Q: What does r²SCAN give for LaSe<sub>2</sub> (lanthanum selenide) (space group Immm)?
A: The lattice parameter along the a axis is 4.356 Å, the unit cell dimension b is 5.876 Å, the lattice parameter c is 13.95 Å, the D<sub>calc</sub> is 5.522 g/cm^3, the average distance from each atom to its closest neighbor is 2.757 Å and the closest atom–atom distance is 2.383 Å.